Simulation summary

anisotropic Eliashberg theory in PBEsol run on C15 Pd₂Ca finished: superconducting temperature by anisotropic Eliashberg theory = 0.0 K
anisotropic Eliashberg theory in PBEsol run on Mo₂TiC₂ (P3̄m1) finished: superconducting temperature by anisotropic Eliashberg theory = 0.5 K
anisotropic Eliashberg theory in PBEsol run on Al₃BeSc₃Ge₂ (P6̄2m) finished: superconducting temperature by anisotropic Eliashberg theory = 0.0 K
anisotropic Eliashberg theory in PBEsol run on PtLaSi (I4₁md) finished: superconducting temperature by anisotropic Eliashberg theory = 6.3 K [experiment: superconducting temperature = 3.48 K (tI12)]
anisotropic Eliashberg theory in PBEsol run on TlSe (Fm3̄m) finished: superconducting temperature by anisotropic Eliashberg theory = 6.2 K
anisotropic Eliashberg theory in PBEsol run on CrB-type CaSi (Cmcm) finished: superconducting temperature by anisotropic Eliashberg theory = 0.0 K
anisotropic Eliashberg theory in PBEsol run on CsCl-type RuSi (Pm-3m) finished: superconducting temperature by anisotropic Eliashberg theory = 0.0 K
anisotropic Eliashberg theory in PBEsol run on LaTh2 (P4/nmm) finished: superconducting temperature by anisotropic Eliashberg theory = 2.5 K
anisotropic Eliashberg theory in PBEsol run on CuLa₂ (Pnma) finished: superconducting temperature by anisotropic Eliashberg theory = 4.1 K
anisotropic Eliashberg theory in PBEsol run on SnTh₂Te (R3̄m) finished: superconducting temperature by anisotropic Eliashberg theory = 0.0 K
anisotropic Eliashberg theory in PBEsol run on SrAu4Tl (F-43m) finished: superconducting temperature by anisotropic Eliashberg theory = 3.9 K
anisotropic Eliashberg theory in PBEsol run on TiReSi (P-62m) finished: superconducting temperature by anisotropic Eliashberg theory = 0.0 K